Computed values

[r2SCAN+SOC] Mg5Rh6Cu(001) surface [Immm, orthorhombic], 6.5 Å thick film (remark: doubtful: it includes the strain energy of another functional's geometry): specific surface energy = 1.77 J/m²
[HSE06] RbGaSbH [P3m1], (11-20) surface, 10.9 Å film: specific surface energy = 0.36 J/m²
[PBEsol] SrCo2Ga5(100) surface [Immm, orthorhombic], 9.9 Å thick film: specific surface energy = 1.30 J/m²
[LDA] BaMg2FeH8(10-10) surface [P-3m1, trigonal], 7.8 Å thick film: specific surface energy = 0.61 J/m²
[HSE06] TiSiO4(001) surface [P-42_1m, tetragonal], 17.1 Å thick film: specific surface energy = 2.27 J/m²
[HSE06] Ir2Si [Pnma], (001) surface, 3.8 Å film (remark: doubtful: it includes the strain energy of another functional's geometry): specific surface energy = 2.48 J/m²
[r2SCAN] double perovskite LiLa2NbO6(010) surface, 8.6 Å thick film: specific surface energy = 1.08 J/m²
[MACE-MPA-0 (machine-learned potential)] LiAgSO4(100) surface [I-4, tetragonal], 7.6 Å thick film: specific surface energy = 0.29 J/m²
[HSE06] CdZrF6 [Fm-3m], (001) surface, 8.4 Å film: specific surface energy = 0.25 J/m²
[vdW-DF2] Ir3Si(101) surface [I4/mcm, tetragonal], 4.4 Å thick film (remark: doubtful: it includes the strain energy of another functional's geometry): specific surface energy = 1.71 J/m²
[r2SCAN] FeCu2Al4(0001) surface [R-3m, rhombohedral], 6.6 Å thick film: specific surface energy = 1.50 J/m²
[r2SCAN] YSbS3(010) surface [P2_1/m, monoclinic], 8.1 Å thick film: specific surface energy = 0.49 J/m²
[r2SCAN+SOC] Ta3Si(100) surface [I-4, tetragonal], 10.2 Å thick film (remark: doubtful: it includes the strain energy of another functional's geometry): specific surface energy = 2.93 J/m²
[PET-OMAD-S (machine-learned potential)] Cs2NaVO4 [P21/m], (010) surface, 6.1 Å film: specific surface energy = 0.26 J/m²
[HSE06] Mg2HfPt3 [P-3m1], (10-10) surface, 11.8 Å film (remark: doubtful: it includes the strain energy of another functional's geometry): specific surface energy = 1.61 J/m²
[vdW-DF-cx] YIr3(100) surface [C2/m, monoclinic], 8.6 Å thick film (remark: doubtful: it includes the strain energy of another functional's geometry): specific surface energy = 2.70 J/m²